Calculated properties

compound & symmetry & system & method & remark & result & experiment \\
\hline
IrNi(10-10) surface & R-3m & 6.1 Å slab & DFT (PBEsol) & - & surface energy 2.87 J/m² & - \\
Cu₂GaY₄Zn & R-3m & Ge atom occupying a Ga lattice site, 1 in every 4 substituted & DFT (PBEsol) & - & density of states within about 0.4 eV of the Fermi level 0.852 states/eV per atom & - \\
Cu₂GdO₄ & I4₁/a & neutral Gd vacancy, 28-atom host supercell, chemical potentials taken from the elemental phases & DFT (r2SCAN) & - & formation energy 11.32 eV & - \\
BCoNSc(100) surface & P4/nmm & 6.6 Å slab & hybrid DFT (HSE06) & - & work function 3.68 eV & - \\
Co₂La₉Sn₃ & P-3m1 & neutral Sn vacancy (site 1 of 2), 28-atom host supercell & SG4 & - & density of states within about 0.4 eV of the Fermi level 1.075 states/eV per atom & - \\
Co₂MgSn & P4/mmm & - & vdW-DF3-opt1 & - & density of states within about 0.4 eV of the Fermi level 0.664 states/eV per atom & - \\
OZn(110) surface & I4/m & 5.8 Å slab & vdW-DF2 & - & ionization energy 6.20 eV & OZn (P63mc): ionisation energy = 7.4 eV \\
Bi₂GeMnS₆ & R3 & Mg atom occupying a Bi lattice site (site 1 of 2), 1 in every 6 substituted & hybrid DFT (HSE06) & not the ground state; doubtful: the moment doesn't fit the electron count, so bands are partly filled on this k-mesh & calculated gap between filled and empty levels 0.000 eV; net spin moment of the cell 11 μB; largest spin moment on one atom 4.363 μB & - \\
chalcopyrite AgAlS2 & I-42d & Pt substituting for Al, 1 in 10 & DFT (r2SCAN) & - & lattice constant a 5.722 Å; lattice constant c 10.41 Å; mean distance from the doped site to its 4 nearest neighbours 2.352 Å; change in volume per atom 0.386 % & - \\
Be₁₇Ta₂ & R-3m & neutral Be-on-Ta antisite defect, 38-atom host supercell & DFT (PBEsol) & - & density of states within about 0.4 eV of the Fermi level 0.155 states/eV per atom & - \\
Nb5W4Al & P4/mmm & - & PET-MAD-S 1.6 (machine-learned potential) & without LO-TO splitting & highest zone-center phonon 291 cm⁻¹ & - \\
WSeO6 & R-3 & - & DFT (PBEsol) & - & volume 10.9 Å³ per atom & - \\
Ga5AlN6 & Pm & neutral O interstitial, 24-atom cell & hybrid DFT (HSE06) & - & calculated widest gap near the Fermi level 3.357 eV; calculated gap between filled and empty levels 3.357 eV & - \\
ordered RbSbS₀.₅Se₁.₅ & P1 & As atom occupying a Se lattice site (site 1 of 3), 1 in every 12 substituted & hybrid DFT (HSE06) & - & calculated widest gap near the Fermi level 1.175 eV; calculated gap between filled and empty levels 0.939 eV; net spin moment of the cell 1 μB; largest spin moment on one atom 0.323 μB & - \\
AlAsGeSr₂(100) surface & P2₁/m & 14.6 Å slab & optB88-vdW & doubtful: it includes the strain energy of another functional's geometry & surface energy 0.48 J/m² & - \\
Cr₂NiTe₄ & I4₁/amd & Mg atom occupying a Cr lattice site, 1 in every 8 substituted & DFT (PBEsol) & - & density of states within about 0.4 eV of the Fermi level 0.579 states/eV per atom; spin polarisation near the Fermi level 21.44 %; net spin moment of the cell 16.55 μB; largest spin moment on one atom 2.820 μB & - \\
alpha-TeO2 & P41212 & Re substituting for Te, 1 in 8 & LAK & - & calculated widest gap near the Fermi level 1.953 eV; calculated gap between filled and empty levels 1.953 eV & undoped TeO2 (α, P41212): optical gap = 3.75 eV \\
PbS₅Sr₄(100) surface & I4/mmm & 8.4 Å slab & hybrid DFT (HSE06) & - & surface energy 0.73 J/m² & - \\
Nb₂PtS₈Ti & P3m1 & neutral Nb vacancy (site 1 of 2), 36-atom host supercell & BEEF-vdW & - & density of states within about 0.4 eV of the Fermi level 0.422 states/eV per atom & - \\
ClCrS & P3m1 & freestanding sheet, 1L & GW (G0W0@r2SCAN) & - & calculated band gap 3.62 eV & - \\
CrNa₂O₄(100) surface & I-42m & 8.3 Å slab & optPBE-vdW & doubtful: it includes the strain energy of another functional's geometry & surface energy 0.40 J/m² & - \\
YPt2Al & P63/mmc & (10-10) surface, 7.5 Å film & DFT (LDA) & - & work function 3.72 eV & - \\
N₄NbZr₄ & I4/m & - & DFT (PBEsol) & - & lowest optical phonon at the zone centre (negative if imaginary) 177.9 cm⁻¹ & - \\
Co2CuSn4 & R-3m & (10-11) surface, 10.5 Å film & DFT (PBEsol) & - & density of states within about 0.2 eV of the Fermi level 0.840 states/eV per atom & - \\
Hf3TiP4 & - & (11-20) film, about 7 Å thick, with As for the outermost P & PBEsol+DMFT & - & calculated band gap 0.00 eV & - \\
AgIn₂NaTe₄ & I-4 & neutral Ag-on-In antisite defect (site 2 of 2), 32-atom host supercell & DFT (LDA) & doubtful: the moment doesn't fit the electron count, so bands are partly filled on this k-mesh & calculated widest gap near the Fermi level 0.384 eV; calculated gap between filled and empty levels 0.000 eV & - \\
AuCo₂Si₄ & R-3m & Ga atom occupying a Si lattice site (10-fold site), 1 in every 16 substituted & r2SCAN-L & doubtful: it includes the strain energy of another functional's geometry & substitution energy 0.61 eV & - \\
PdPtNi3 & Pm & - & MACE-MPA-0 (machine-learned potential) & - & shear modulus (Hill average) 68.47 GPa; Young's modulus (Hill average) 184.1 GPa; highest zone-centre vibration of the computed cell 240.3 cm⁻¹; energy of mixing from Pt2Ni3 and Pd2Ni3 in the Pm structure 5.538 meV/atom; Poisson's ratio (Hill average) 0.344; longitudinal speed of sound in a polycrystal 4.848 km/s & - \\
InTi₂ & I4/mmm & Mn atom occupying a Ti lattice site, 1 in every 18 substituted & DFT (r2SCAN) & - & substitution energy 0.94 eV & - \\
AlCo₃Hf₃In₂Ir₃ & Imm2 & - & SevenNet-0 (machine-learned potential) & - & bulk modulus 180 GPa & - \\
monazite-type CaO₄Se & P2₁/c & neutral Li at an interstitial site, 24-atom host supercell & mTASK & - & net spin moment of the cell 1 μB; largest spin moment on one atom 0.339 μB & - \\
Ca₄HfN₈Nb₃ & R-3m & - & v2-sregTM & - & density of states within about 0.4 eV of the Fermi level 0.305 states/eV per atom & - \\